Relaxed structures from a DFT study of interstitial Al at the Si core of the 90° Shockley partial in SiC (F-43m)

They can include metastable forms and reference structures, such as a clean host or a free molecule. Learned potentials proposed many of the starting structures, and made any amorphous part.

The defect in the dipole's cell (AlC288Si288, net moment 1 μB), relaxed in r2SCAN:
577
Lattice="15.0888 -15.1411 0.0158 16.9147 15.1411 -0.0209 0 0 12.3218" pbc="T T T"
C 12.051 -10.409 0.011
Si 13.833 -9.773 0.009
C 8.432 -7.887 0.019
C 13.821 -7.877 0.01
Si 15.607 -7.252 0.007
Si 10.231 -7.231 0.01
C 15.65 -5.359 0.008
C 20.927 -5.387 0.005
C 10.254 -5.309 0.011
Si 22.698 -4.79 0.021
Si 6.538 -4.722 0.008
Si 12.094 -4.698 0.024
Si 17.441 -4.733 0.003
C 22.755 -2.904 0.023
C 27.833 -2.916 0.005
C 2.591 -0.31 0.02
C 16.309 2.224 -0.006
C 27.266 2.16 0.004
Si 29.039 2.834 -0.008
Si 12.851 2.918 -0.004
C 18.157 4.735 -0.002
C 23.547 4.678 0.028
C 12.871 4.779 0.001
Si 25.349 5.331 0.003
Si 14.634 5.388 0
Si 19.948 5.351 0.003
C 9.334 7.242 -0.008
C 19.946 7.245 0
C 14.627 7.261 0.003
Si 11.097 7.854 0.016
Si 16.389 7.89 -0.003
Si 21.731 7.873 0.007
C 11.072 9.715 0.044
C 16.339 9.774 -0.008
C 21.678 9.77 -0.008
Si 12.815 10.357 0.003
Si 18.097 10.406 -0.012
Si 10.988 0.502 0.137
Si 23.549 2.756 0.063
Si 24.522 -2.324 0.168
C 25.056 -0.5 0.603
Si 8.821 0.563 1.065
C 26.587 -0.492 1.314
C 8.782 -2.964 1.435
C 8.455 2.344 1.436
C 13.046 -12.932 1.545
Si 14.807 -12.293 1.547
C 14.734 -10.403 1.548
C 20.029 -10.377 1.529
Si 16.502 -9.771 1.545
C 16.49 -7.883 1.546
C 21.773 -7.89 1.535
Si 18.261 -7.253 1.543
Si 23.541 -7.297 1.547
C 7.45 -5.389 1.549
C 18.296 -5.37 1.544
Si 20.071 -4.756 1.545
Si 9.244 -4.724 1.518
C 20.161 -2.872 1.54
C 3.733 -2.83 1.541
Si 16.74 -2.196 1.542
Si 9.836 -1.584 1.518
C 22.182 -0.383 1.489
C 16.978 -0.31 1.526
Si 18.792 0.313 1.498
Si 30.162 0.315 1.508
C 3.253 2.224 1.528
C 18.977 2.199 1.527
C 13.724 2.3 1.539
Si 20.804 2.8 1.532
Si 4.978 2.892 1.511
Si 15.48 2.893 1.538
Si 10.216 2.966 1.508
C 20.84 4.697 1.542
C 26.242 4.669 1.539
C 10.221 4.807 1.529
C 15.515 4.765 1.54
Si 6.694 5.394 1.502
Si 11.991 5.393 1.54
Si 17.285 5.38 1.539
C 22.63 7.216 1.55
C 17.279 7.264 1.539
Si 13.739 7.878 1.545
Si 19.053 7.886 1.539
C 13.698 9.752 1.546
C 19 9.778 1.533
Si 15.444 10.397 1.534
Si 20.769 10.413 1.532
C 15.347 12.281 1.521
Si 17.08 12.93 1.52
C 16.872 14.822 1.514
Si 11.127 -9.797 1.553
C 11.126 -7.878 1.55
Si 7.497 -7.273 1.559
Si 12.927 -7.247 1.552
C 23.538 -5.449 1.557
C 12.974 -5.343 1.556
Si 25.285 -4.839 1.623
Si 14.785 -4.722 1.551
C 14.928 -2.825 1.554
Si 21.933 -2.273 1.553
Si 26.958 -2.328 1.553
Si 5.494 -2.18 1.557
Si 11.914 -1.977 1.581
C 5.3 -0.277 1.59
C 11.974 -0.103 1.608
Si 3.455 0.335 1.555
Si 13.671 0.441 1.567
Si 26.269 2.731 1.551
Si 22.642 5.312 1.567
C 11.982 7.25 1.553
C 25.259 -2.996 1.712
C 24.388 2.107 1.656
Si 23.927 0.233 1.868
C 9.221 -0.28 2.758
C 29.267 -0.334 3.008
Si 21.357 0.268 3.02
Si 27.396 0.267 2.962
C 11.051 2.297 3.049
Si 7.585 2.93 2.998
C 7.581 4.786 3.036
C 15.707 -12.926 3.086
Si 17.458 -12.289 3.087
C 12.047 -10.417 3.089
C 17.391 -10.404 3.084
Si 13.83 -9.778 3.087
Si 19.147 -9.767 3.077
C 8.431 -7.888 3.096
C 13.821 -7.881 3.089
C 19.13 -7.893 3.081
Si 15.606 -7.254 3.087
Si 20.893 -7.28 3.078
Si 10.228 -7.22 3.085
C 15.651 -5.362 3.09
C 20.904 -5.422 3.084
C 10.244 -5.279 3.069
Si 22.668 -4.849 3.091
Si 6.553 -4.695 3.093
Si 12.094 -4.69 3.088
Si 17.44 -4.734 3.086
C 22.679 -3.023 3.089
C 27.835 -2.903 3.101
C 6.347 -2.772 3.127
C 17.56 -2.845 3.087
Si 2.816 -2.208 3.09
Si 14.148 -2.181 3.141
Si 19.347 -2.223 3.08
C 2.602 -0.312 3.082
C 14.382 -0.29 3.127
C 19.568 -0.335 3.059
Si 0.806 0.323 3.067
Si 16.167 0.335 3.098
Si 10.975 0.441 3.079
C 16.316 2.223 3.08
C 21.668 2.155 3.097
C 27.241 2.166 3.064
C 5.835 2.318 3.056
Si 18.108 2.844 3.075
Si 29.028 2.824 3.059
Si 12.829 2.893 3.07
C 18.16 4.734 3.078
C 23.544 4.677 3.129
C 12.856 4.76 3.081
Si 19.952 5.349 3.082
Si 25.35 5.328 3.088
Si 9.34 5.397 3.068
Si 14.627 5.378 3.08
C 9.332 7.249 3.079
C 19.95 7.247 3.08
C 14.621 7.253 3.084
Si 11.1 7.848 3.1
Si 16.385 7.886 3.08
Si 21.736 7.877 3.085
C 11.081 9.699 3.127
C 16.336 9.77 3.076
C 21.687 9.783 3.078
Si 12.814 10.359 3.093
Si 18.094 10.402 3.074
C 17.983 12.291 3.064
Si 14.449 12.918 3.054
C 12.329 -2.798 3.175
Al 8.238 -2.305 3.187
Si 6.014 0.454 3.183
Si 23.538 2.757 3.185
Si 24.358 -2.349 3.265
C 23.852 -0.515 3.729
Si 8.154 0.43 4.187
C 22.317 -0.504 4.406
C 26.731 -0.379 4.546
C 8.463 2.265 4.511
C 13.032 -12.935 4.62
Si 14.802 -12.298 4.625
C 14.73 -10.407 4.628
C 20.03 -10.378 4.621
Si 11.145 -9.775 4.629
Si 16.5 -9.775 4.624
C 11.134 -7.866 4.625
C 16.486 -7.887 4.626
C 21.775 -7.891 4.617
Si 18.257 -7.258 4.621
Si 23.542 -7.289 4.635
Si 7.532 -7.233 4.636
Si 12.931 -7.242 4.629
C 18.291 -5.379 4.626
C 23.54 -5.434 4.643
C 7.525 -5.303 4.628
C 12.972 -5.345 4.63
Si 20.064 -4.771 4.623
Si 9.361 -4.661 4.639
Si 14.786 -4.728 4.634
C 20.148 -2.897 4.623
C 3.716 -2.847 4.65
Si 21.916 -2.331 4.612
Si 26.951 -2.271 4.63
Si 5.463 -2.182 4.649
Si 16.747 -2.201 4.641
C 16.981 -0.315 4.635
Si 3.408 0.33 4.636
Si 18.773 0.317 4.61
Si 30.141 0.312 4.568
Si 13.477 0.351 4.646
C 3.251 2.224 4.613
C 13.653 2.232 4.616
C 18.966 2.206 4.62
Si 20.787 2.819 4.623
Si 26.338 2.81 4.637
Si 4.982 2.891 4.607
Si 10.206 2.906 4.591
Si 15.441 2.853 4.616
C 15.494 4.739 4.62
C 20.84 4.718 4.627
C 26.277 4.713 4.623
C 10.213 4.767 4.605
Si 22.646 5.339 4.649
Si 6.698 5.388 4.585
Si 11.983 5.375 4.624
Si 17.274 5.365 4.619
C 11.978 7.238 4.637
C 17.274 7.252 4.62
C 22.651 7.254 4.63
Si 13.737 7.87 4.626
Si 19.05 7.879 4.62
C 13.7 9.742 4.627
C 18.999 9.769 4.616
Si 15.442 10.397 4.615
Si 20.768 10.407 4.62
C 15.345 12.286 4.601
Si 17.081 12.931 4.603
C 16.872 14.825 4.58
Si 25.294 -4.828 4.682
C 25.273 -2.977 4.737
C 9.426 -2.763 4.686
C 14.954 -2.839 4.664
Si 11.304 -2.147 4.657
C 5.156 -0.296 4.664
C 11.598 -0.253 4.682
C 24.559 2.141 4.741
Si 24.989 0.26 4.953
C 7.841 -0.306 5.934
Si 8.325 -2.165 6.117
C 19.659 -0.34 6.107
C 29.35 -0.337 6.123
Si 21.53 0.259 6.05
Si 27.561 0.266 6.08
C 5.879 2.241 6.129
C 21.7 2.157 6.139
C 11.08 2.347 6.147
Si 7.598 2.902 6.078
C 7.583 4.765 6.112
Si 9.341 5.381 6.143
Si 14.451 12.909 6.141
C 15.703 -12.925 6.166
Si 17.454 -12.288 6.164
C 12.05 -10.41 6.171
C 17.391 -10.4 6.163
Si 13.832 -9.774 6.17
Si 19.146 -9.752 6.154
C 8.436 -7.879 6.179
C 13.82 -7.878 6.171
C 19.136 -7.877 6.159
Si 15.607 -7.255 6.169
Si 20.905 -7.263 6.157
Si 10.237 -7.24 6.171
C 15.65 -5.365 6.174
C 20.928 -5.389 6.165
C 10.268 -5.337 6.165
Si 22.698 -4.791 6.182
Si 6.581 -4.699 6.171
Si 12.086 -4.71 6.171
Si 17.44 -4.737 6.168
C 22.757 -2.906 6.184
C 27.83 -2.917 6.166
C 6.499 -2.81 6.165
C 12.207 -2.813 6.173
C 17.57 -2.848 6.175
Si 2.822 -2.203 6.18
Si 14.053 -2.193 6.176
Si 19.36 -2.223 6.159
C 2.599 -0.311 6.183
C 14.314 -0.308 6.169
Si 0.796 0.323 6.159
Si 6.054 0.344 6.154
Si 16.116 0.326 6.156
C 16.29 2.214 6.159
C 27.265 2.16 6.165
Si 18.091 2.844 6.156
Si 23.549 2.758 6.226
Si 29.039 2.834 6.153
Si 12.833 2.902 6.158
C 18.154 4.733 6.161
C 23.549 4.683 6.19
C 12.866 4.766 6.163
Si 25.349 5.335 6.166
Si 14.628 5.379 6.162
Si 19.949 5.354 6.165
C 9.333 7.236 6.155
C 14.625 7.255 6.166
C 19.955 7.251 6.162
Si 11.095 7.85 6.179
Si 16.387 7.887 6.16
Si 21.744 7.886 6.167
C 11.07 9.712 6.206
C 16.339 9.772 6.157
C 21.708 9.786 6.157
Si 12.813 10.355 6.165
Si 18.099 10.407 6.155
C 17.987 12.296 6.153
Si 24.523 -2.325 6.328
Si 10.931 0.502 6.295
C 25.057 -0.5 6.764
Si 8.825 0.49 7.312
C 26.587 -0.492 7.475
C 9.406 -2.738 7.639
C 8.454 2.304 7.612
C 13.046 -12.931 7.705
Si 14.808 -12.292 7.707
C 14.734 -10.403 7.708
C 20.03 -10.375 7.681
Si 11.129 -9.799 7.715
Si 16.503 -9.773 7.704
C 11.127 -7.885 7.714
C 16.49 -7.886 7.706
C 21.774 -7.894 7.691
Si 18.261 -7.257 7.702
Si 23.541 -7.299 7.707
Si 7.537 -7.228 7.721
Si 12.925 -7.248 7.714
C 23.537 -5.451 7.718
C 18.298 -5.375 7.705
C 7.537 -5.296 7.711
C 12.964 -5.344 7.718
Si 20.072 -4.759 7.705
Si 9.361 -4.665 7.681
Si 14.774 -4.728 7.713
C 20.168 -2.875 7.702
C 3.795 -2.814 7.713
C 14.893 -2.834 7.718
Si 21.937 -2.275 7.715
Si 26.956 -2.329 7.714
Si 5.589 -2.152 7.722
Si 11.343 -2.151 7.703
Si 16.716 -2.204 7.705
C 22.186 -0.384 7.65
C 16.957 -0.317 7.688
Si 3.468 0.339 7.711
Si 13.514 0.332 7.723
Si 18.781 0.311 7.659
Si 30.161 0.315 7.668
C 3.257 2.226 7.684
C 13.656 2.223 7.7
C 18.972 2.199 7.689
Si 26.269 2.732 7.712
Si 20.804 2.805 7.694
Si 4.982 2.895 7.663
Si 10.204 2.942 7.68
Si 15.434 2.852 7.701
C 15.494 4.738 7.702
C 20.847 4.71 7.703
C 26.242 4.67 7.7
C 10.217 4.79 7.695
Si 22.653 5.331 7.728
Si 6.697 5.387 7.656
Si 11.986 5.38 7.703
Si 17.274 5.369 7.701
C 11.979 7.241 7.715
C 17.28 7.259 7.7
C 22.659 7.254 7.71
Si 13.736 7.872 7.706
Si 19.059 7.89 7.7
C 13.696 9.748 7.708
C 19.019 9.786 7.695
Si 15.441 10.395 7.696
Si 20.799 10.43 7.695
C 15.342 12.28 7.683
Si 17.074 12.93 7.682
C 16.87 14.823 7.673
Si 25.284 -4.84 7.784
C 5.328 -0.263 7.752
C 11.768 -0.296 7.753
C 24.389 2.109 7.817
C 25.258 -2.997 7.873
Si 23.929 0.233 8.03
C 9.1 -0.278 9.053
Si 27.396 0.268 9.122
C 15.707 -12.924 9.244
Si 17.458 -12.287 9.244
C 17.392 -10.404 9.243
Si 13.83 -9.778 9.249
Si 19.147 -9.766 9.234
C 19.131 -7.894 9.24
Si 15.607 -7.256 9.247
Si 20.894 -7.281 9.235
C 15.65 -5.366 9.248
C 20.905 -5.423 9.243
C 10.249 -5.299 9.247
Si 17.439 -4.738 9.244
C 17.562 -2.851 9.236
Si 2.822 -2.201 9.234
Si 19.347 -2.226 9.235
Si 8.596 -2.106 9.197
C 2.602 -0.307 9.233
C 19.568 -0.337 9.213
C 29.267 -0.333 9.168
Si 0.806 0.325 9.222
Si 16.128 0.327 9.245
Si 21.357 0.268 9.177
C 11.021 2.238 9.218
C 16.298 2.215 9.237
C 27.241 2.166 9.224
C 5.819 2.347 9.218
Si 18.098 2.842 9.232
Si 29.028 2.824 9.22
Si 7.577 2.939 9.161
Si 12.797 2.857 9.236
C 12.845 4.736 9.242
C 18.16 4.736 9.238
C 7.578 4.793 9.193
Si 25.35 5.332 9.248
Si 9.339 5.396 9.229
Si 14.616 5.364 9.241
Si 19.956 5.359 9.242
C 9.332 7.248 9.239
C 14.618 7.244 9.244
C 19.967 7.264 9.24
Si 16.383 7.882 9.239
Si 21.761 7.906 9.246
C 16.338 9.769 9.234
C 21.741 9.829 9.236
Si 18.098 10.406 9.23
C 17.987 12.295 9.215
Si 14.445 12.918 9.214
C 12.048 -10.418 9.251
C 8.435 -7.88 9.26
C 13.82 -7.881 9.251
Si 10.231 -7.226 9.252
Si 22.669 -4.849 9.251
Si 12.074 -4.697 9.261
Si 6.634 -4.636 9.257
C 22.682 -3.023 9.25
C 27.833 -2.903 9.261
C 12.164 -2.797 9.281
C 6.615 -2.67 9.251
Si 14.039 -2.185 9.257
C 14.319 -0.303 9.272
Si 10.876 0.349 9.257
C 21.669 2.157 9.255
Si 23.538 2.759 9.345
C 23.546 4.683 9.289
Si 11.099 7.846 9.26
C 11.08 9.698 9.288
Si 12.813 10.359 9.253
Si 24.359 -2.349 9.426
Si 5.997 0.494 9.355
C 23.852 -0.515 9.89
Si 8.087 0.508 10.389
C 22.316 -0.504 10.564
C 26.731 -0.379 10.707
Si 30.141 0.312 10.727
C 8.438 2.316 10.7
Si 6.693 5.398 10.743
C 16.872 14.826 10.737
C 13.032 -12.935 10.781
Si 14.802 -12.298 10.785
C 14.731 -10.406 10.789
C 20.025 -10.367 10.783
Si 11.146 -9.775 10.792
Si 16.501 -9.775 10.785
C 11.135 -7.866 10.791
C 16.487 -7.888 10.787
C 21.774 -7.884 10.776
Si 18.259 -7.259 10.782
Si 23.542 -7.285 10.794
Si 7.532 -7.232 10.802
Si 12.93 -7.24 10.792
C 18.291 -5.379 10.785
C 23.54 -5.432 10.804
C 7.526 -5.301 10.8
C 12.969 -5.34 10.796
Si 20.065 -4.771 10.782
Si 25.294 -4.827 10.842
Si 9.345 -4.658 10.799
Si 14.783 -4.726 10.787
C 20.148 -2.897 10.78
C 3.733 -2.837 10.761
C 14.941 -2.836 10.767
C 9.368 -2.734 10.807
Si 21.916 -2.331 10.771
Si 26.951 -2.271 10.791
Si 5.482 -2.154 10.754
Si 16.74 -2.201 10.772
C 5.133 -0.282 10.818
C 16.977 -0.315 10.773
Si 3.393 0.335 10.793
Si 18.771 0.317 10.758
Si 13.476 0.351 10.809
C 3.243 2.229 10.774
C 13.654 2.231 10.78
C 18.966 2.206 10.774
Si 20.787 2.82 10.779
Si 26.339 2.81 10.797
Si 4.968 2.907 10.769
Si 10.199 2.902 10.753
Si 15.441 2.854 10.777
C 15.495 4.739 10.78
C 20.841 4.719 10.786
C 26.278 4.713 10.782
C 10.213 4.767 10.765
Si 22.646 5.34 10.809
Si 11.981 5.374 10.783
Si 17.275 5.366 10.778
C 11.978 7.237 10.795
C 17.276 7.254 10.778
C 22.653 7.257 10.792
Si 13.737 7.869 10.785
Si 19.054 7.883 10.779
C 13.7 9.742 10.785
C 19.005 9.775 10.77
Si 15.442 10.397 10.773
Si 20.777 10.416 10.768
C 15.345 12.287 10.758
Si 17.08 12.932 10.754
C 25.274 -2.976 10.899
Si 11.299 -2.136 10.852
C 11.613 -0.259 10.86
C 24.56 2.142 10.9
Si 24.99 0.26 11.113
C 7.775 -0.273 12.097
Si 8.105 -2.187 12.191
Si 21.529 0.258 12.208
Si 27.562 0.266 12.241
Si 7.575 2.943 12.24
C 15.7 -12.925 12.328
Si 17.45 -12.287 12.328
C 17.391 -10.399 12.327
Si 19.145 -9.749 12.32
C 19.136 -7.875 12.323
Si 20.904 -7.26 12.32
C 6.354 -2.828 12.272
C 12.322 -2.806 12.302
C 17.563 -2.843 12.321
Si 2.818 -2.202 12.319
Si 14.137 -2.182 12.299
Si 19.358 -2.221 12.312
C 14.368 -0.29 12.318
C 19.657 -0.338 12.26
C 29.352 -0.337 12.284
Si 0.792 0.322 12.319
Si 16.151 0.336 12.304
Si 6.012 0.363 12.318
C 21.7 2.156 12.297
C 5.861 2.258 12.295
C 11.094 2.358 12.305
Si 18.102 2.847 12.312
C 7.573 4.794 12.277
Si 9.34 5.391 12.3
C 17.985 12.295 12.297
Si 14.454 12.91 12.301
